{"formula": "Ti2N", "sg": "P42/mnm", "case": "vacancy-mediated molybdenum diffusion, substitutional on the Ti site, paired with V_Ti", "xc": "PBEsol on r²SCAN geometries", "remark": "not checked against measurements", "solute–vacancy binding energy (positive = attractive) [eV]": 0.23}
{"formula": "substitutional O on one Te site with an adjacent Te vacancy on the opposite side of free-standing monolayer 2H-MoTe2", "xc": "dielectric-dependent range-separated hybrid r²SCAN", "stable defect charge q (EF = midgap) [e]": 0.00, "stable charge state, max. [e]": 1, "minimum stable defect charge q_min [e]": -1}
{"formula": "diamond cubic Si", "case": "Al_Si-Al_Si complex, charge -1, spin 1/2, about D3d symmetry, nucleus: Si with 4 Si at 2.34 to 2.36 Å, 3.89 Å from the atom with the most spin, mean of 12 alike", "xc": "PBEsol on HSE06 geometries", "remark": "the isotropic part lacks core polarization", "isotropic ²⁹Si hyperfine parameter A_iso [MHz]": 0.81, "²⁹Si anisotropic hyperfine parameter b (with A∥ = a + 2b) [MHz]": 0.17}
{"formula": "substitutional N at the O site in a-InGaZnO with In:Ga:Zn = 2:1:1", "case": "on the site of a host O formerly bound to In (2.10 Å), In (2.17 Å), In (2.19 Å) and In (2.38 Å)", "xc": "hybrid DFT (HSE06)", "remark": "a learned potential made the glass; not checked against measurements, and a related check on crystals missed; one site in one model", "incorporation energy of ½N2 into the O vacancy (initial charge 0, final charge -1, Fermi energy at the CBM, negative if exothermic) [eV]": 0.01, "incorporation energy of ½N2 into the O vacancy (initial charge +2, final charge -1, Fermi energy at the CBM, negative if exothermic) [eV]": -0.71}
{"formula": "Cl⁺ fragment ion production via e⁻ + BClI → BI + Cl⁺ + 2e⁻ in the gas phase", "xc": "B2GP-PLYP-D3(BJ)//ωB97X-D3(BJ)", "remark": "not checked against measurements", "thermodynamic threshold energy at 0 K [eV]": 16.67}
{"formula": "CNH2* dissociation into NH2* and C* on the Al/Sc-terminated Al3Sc(111) surface", "xc": "optB88-vdW//rev-vdW-DF2", "remark": "the same calculation in rev-vdW-DF2 missed its lab check", "intrinsic activation energy of the surface step, from the adsorbed reactant [eV]": 1.17}
{"formula": "β-Ga2O3", "sg": "C2/m", "case": "V_O-H_i complex, 3-fold Ga-coordinated O site, mean distance 1.91 Å, total magnetic moment 0 μB for q = +3 and 1 μB for q = +2, metastable configuration for q = +3", "xc": "DFT (r2SCAN)", "remark": "it has rearranged away from the named sites; one charge is never the lowest (negative U); the pair isn't bound at some charges; one vibration describes it poorly; the host also self-traps holes; such barriers missed their lab check, and real ones can be far lower", "classical barrier for hole capture at charge state +2 (configuration-coordinate diagram) [eV]": 0.03}
{"formula": "gas-phase ion-pair formation e⁻ + MoMeF4 → MoF4⁻ + CH3⁺ + e⁻", "xc": "r²SCAN-D4//ωB97X-D3(BJ)", "remark": "not checked against measurements", "thermodynamic threshold energy at 0 K [eV]": 9.87}
{"formula": "hydrolysis of the Si-Si bond in SiF3-Si(SiH3)3 (a cluster model of silicon) in aqueous solution", "case": "in neat water with 3 additional explicit waters, associative route", "xc": "LC-ωPBE-D3(BJ)/SMD//B3LYP-D4", "remark": "this method missed its lab check", "Gibbs free energy of association of the separated reactants into the reactant complex at 25 °C [kJ/mol]": 22.7, "Gibbs free energy of the first transition state (Si-O bond formation and H transfer) relative to the separated reactants at 25 °C [kJ/mol]": 49.9, "Gibbs free energy at 25 °C of adduct intermediate Int1 referenced to the infinitely separated reactants [kJ/mol]": 4.6, "ΔG(separated reactants → TS2) for Si–Si bond cleavage at 25 °C [kJ/mol]": 84.7, "relative Gibbs energy ΔG of INT2 (bond cleaved, incoming group bound to the central atom, 25 °C, separated reactants as zero) [kJ/mol]": 65.5, "free energy of the third transition state (3 hydrogen transfers) relative to the isolated reactants at 25 °C [kJ/mol]": 69.2}
{"formula": "α-cristobalite SiO2(101) with a surface Si–CH3 density of 4.9 nm⁻²", "case": "surface C atom (bonded to 3 H, and to N of the adsorbate; 1.1 Å above the adsorbate-free surface's top heavy atom) beside reacted NF3 (split into CH3F2N (with CH3 from the slab, with no bond to the surface) and F (on Si)), at a coverage of 0.61/nm²", "xc": "PBEsol ΔSCF on r²SCAN+rVV10 geometries", "remark": "its lab check passed, but had no case like this; other products may be lower", "C 1s XPS peak position on a binding-energy scale zeroed at the adsorbate-free surface's vacuum level and calibrated with one measured line [eV]": 291.19}
{"formula": "pristine am-InGaZnO4 surface", "case": "surface Zn atom (bonded to 3 O, and to O of the adsorbate; 1.6 Å below the adsorbate-free surface's top heavy atom) beside intact adsorbed Si(OEt)4, at a coverage of 0.86/nm²", "xc": "r²SCAN ΔSCF on r²SCAN+rVV10 geometries", "remark": "its lab check passed, but had no case like this; one small patch, and a learned potential made the glass; its calibration, in a metal, may not carry over; at best metastable, as a reacted form is lower", "Zn 2p3/2 XPS peak position on a binding-energy scale zeroed at the adsorbate-free surface's vacuum level and calibrated with one measured line [eV]": 1027.34}
{"formula": "the second transition state in the aqueous cleavage of the Ge-Ge bond of Ge(GeH3)2(OH)-GeH3 (a cluster model of germanium) by OH⁻", "case": "3 further explicit waters, etchant at 1 mol/L, associative path; at this point: Ge-Ge breaks", "xc": "B3LYP-D4/C-PCM", "internuclear distance of the scissile Ge–Ge bond to the leaving group [Å]": 3.566, "imag. freq. (abs. value) [1/cm]": 33}
{"formula": "4H-SiC", "case": "O_C-H_i complex, 4H polytype, charge 0, spin 1/2, on the quasi-cubic site of C, about C1 symmetry, nucleus: C with 4 Si at 1.88 to 1.89 Å, 4.66 Å from the atom with the most spin", "xc": "DD-PBE0 on HSE06 geometries", "remark": "this charge is never the stable one; rough, as it's sensitive to the k-mesh", "carbon-13 contact hyperfine coupling [MHz]": 16.3, "axial component b of the carbon-13 hyperfine tensor (A∥ = a + 2b) [MHz]": 1.36}
{"formula": "isolated neutral He–Hg atom pair", "case": "lowest electronic state found, relative to the separated-atom limit", "xc": "scalar-relativistic PBE0", "remark": "not checked against measurements", "V(r = 0.8 Å) [eV]": 59.85, "V(r = 0.9 Å) [eV]": 38.74, "V(r = 1 Å) [eV]": 25.60, "V(r = 1.1 Å) [eV]": 17.22, "V(r = 1.2 Å) [eV]": 11.80, "V(r = 1.3 Å) [eV]": 8.242}
{"formula": "h-BN", "sg": "P63/mmc", "case": "Ta on B's site", "xc": "r²SCAN+rVV10 with HSE06 band edges", "remark": "spin-orbit coupling matters here, and is left out; less sure for a partly filled d or f shell; an unsure finite-size correction; the host's gap may be too narrow", "ε(2+/1+) − Ev [eV]": 2.02, "Ec − ε(2+/1+) [eV]": 3.49}
{"formula": "In-Ga-O in the amorphous phase (In:Ga at. ratio 1:5)", "case": "In atom (neighbours O at 2.13, 2.13, 2.14, 2.20, 2.23 and 2.27 Å; nearest metal Ga at 2.99 Å; 2.83 Å from the defect) at interstitial H (charge 0; as H on metal; nearest metals Ga at 2.2 Å, In at 2.8 Å, Ga at 2.8 Å, Ga at 3.0 Å and Ga at 3.1 Å)", "xc": "DFT (r2SCAN)", "remark": "a learned potential made the glass; the structure isn't a minimum in HSE06; this form is never the stable one in HSE06", "local s spin magnetization inside the PAW sphere [electrons]": -0.002, "np↑ − np↓ within the atomic PAW sphere [electrons]": -0.002, "d-orbital spin population in the atom's PAW sphere [electrons]": 0.000}